{"compound": "ordered W₀.₂₅Mo₀.₇₅Se₂", "space_group": "Imm2, orthorhombic", "method": "PBE+D3(BJ)", "remark": "doubtful", "average electron effective mass [mₑ]": 0.51}